HSE run on Si, Sb_{Si}-V_{Si} pair, charge -2, spin 1/2, about D3d symmetry, nucleus: Si with 3 Si at 2.34 to 2.39 Å and 1 Sb at 2.82 Å, with the most spin, mean of 6 alike (remark: probably depends on the cell's size; sensitive to the k-mesh; rough, as it's sensitive to the k-mesh; the isotropic part lacks core polarization) finished: ²⁹Si A-tensor principal component of least magnitude = -41.9 MHz, ²⁹Si A-tensor principal component of second-largest magnitude = -43.2 MHz, ²⁹Si HF tensor principal value Aii (largest in magnitude) = -62.3 MHz